DFT results

| compound | space group | system | method | result |
|---|---|---|---|---|
| ordered Si0.5Ge0.5C | P4/mmm, #123 | - | PBEsol | density of states within about 0.2 eV of the Fermi level 0.346 states/eV per atom; mean Fermi velocity 5.405 10⁵ m/s |
| PtNiGe2 | Pmc2_1, #26 | (010) surface, slab thickness = 5.9 Å | LDA | density of states within about 0.2 eV of the Fermi level 0.609 states/eV per atom |